Simulation summary

| Crystal | Space group | Case | Theory | Remark | Result | lab value |
|---|---|---|---|---|---|---|
| (100) MgAc2O4 surface | I4/mmm | film thickness 3.9 Å | HISS | doubtful: it includes the strain energy of another functional's geometry | surface energy σ 0.94 J/m^2 | - |
| MnPt8 | I4/mmm | - | r²SCAN+rVV10 | - | DOS near EF (about ±0.4 eV) 1.018 states/eV per atom; spin polarisation of the electronic states near the Fermi level 14.80 %; largest atomic spin magnetic moment 4.118 μ_B | - |
| ScIrCoSn | F-43m | (110) surface, 4.4 Å film | hybrid DFT (HSE06) | doubtful: it includes the strain energy of another functional's geometry | surface energy σ 1.55 J/m^2 | - |
| (110) YLuS3 surface | Cmcm | film thickness 14.3 Å | r²SCAN+rVV10 | - | CBM depth below vacuum 4.50 eV | - |
| (100) WRh2Co surface | Ama2 | film thickness 8.5 Å | hybrid DFT (HSE06) | - | DOS near EF (about ±0.2 eV) 0.346 states/eV per atom; spin polarisation of the electronic states near the Fermi level -20.71 %; largest atomic spin magnetic moment 2.012 μ_B | - |
| ZrTiAu2In4 | Cmmm | - | SevenNet-0 (machine-learned potential) | - | volume 20.7 Å3/atom | - |
| Co2Ni2GeSi3 | Pm | - | DFT (r2SCAN) | - | lattice parameter along the a axis 5.190 Å; lattice parameter b 3.193 Å; c-axis length 5.800 Å | - |
| Hf2IrSi2 | P4/mbm | - | DFT (r2SCAN) | - | lattice parameter along the a axis 6.224 Å; c-axis length 4.159 Å; volumetric mass density 12.48 g/cm^3; nearest-neighbor distance averaged over all atoms 2.515 Å; mean separation ⟨d⟩ between iridium and its 4 closest neighbors 2.423 Å | - |
| TaSn2S2Se4 | P3m1 | N_S (next to 3 Ta), site fraction 1/8 | HSE06+D3(BJ) | - | DOS near EF (about ±0.4 eV) 0.146 states/eV per atom | - |
| TaMoN | P4/nmm | (101) surface, 11.4 Å film | hybrid DFT (HSE06) | - | work function 4.68 eV | - |
| In3GaSe4 | Pm | - | r²SCAN+D3(BJ) | - | electron effective mass 0.13 m0 | - |
| chalcopyrite ZnSnAs2 | I-42d | Ge_As, site fraction 1/16 | DFT (r2SCAN) | - | substitution energy E_sub 1.17 eV | - |
| TiPdNiSn | F-43m | - | hybrid DFT (HSE06) | - | DOS near EF (about ±0.4 eV) 0.407 states/eV per atom | - |
| CaIrO3 | P6322 | Sb_Ir, site fraction 1/6 | DFT (r2SCAN) | doubtful | substitution energy E_sub -1.94 eV | - |
| Mg2LaAg | F-43m | Au substituting for Mg (next to 4 Ag and 4 Mg), 1 in 16 | DFT (r2SCAN) | - | substitution energy E_sub -0.32 eV | - |
| Mg7In | Fm-3m | - | HSE12 | doubtful | DOS near EF (about ±0.4 eV) 0.335 states/eV per atom | - |
| MgYAu4Al2 | R-3m | - | DFT (r2SCAN) | - | DOS near EF (about ±0.4 eV) 0.357 states/eV per atom | - |
| Cu8Pt3 | C2/m | - | EAM (force field) | - | volume 11.9 Å3/atom | - |
| (11-20) ZrTi2VN4 surface | R-3m | film thickness 4.5 Å | DFT (PBEsol) | - | calculated bandgap 0.00 eV | - |
| MgPd4Zn3 | P4/mmm | neutral Mg vacancy, 32-atom cell | vdW-DF2 | - | DOS near EF (about ±0.4 eV) 0.232 states/eV per atom | - |
| (100) SrO2 surface | Cmcm | film thickness 5.2 Å | EV93 | - | CBM depth below vacuum 1.60 eV | - |
| Sc6PtSe2 | P-62m | Pt_Sc^× (4-fold site), cell size N_atoms = 27 | DFT (PBEsol) | - | DOS near EF (about ±0.4 eV) 0.936 states/eV per atom | - |
| β-Si3N4 | P63/m | Cd substituting for Si, 1 in 18 | PBE0 | - | calculated maximum bandgap in the neighbourhood of the Fermi energy 4.136 eV; calculated HOMO-LUMO gap 1.383 eV; M_tot per cell 2 μ_B; largest atomic spin magnetic moment 0.511 μ_B | undoped Si3N4 (amorphous): band gap = 5.0 eV (approximate value) |
| Zr2TiNb3N6 | P3m1 | neutral Ti-on-Nb antisite (site 2 of 3), 48-atom cell, from the pure elements | DFT (r2SCAN) | - | formation energy E_f -0.82 eV | - |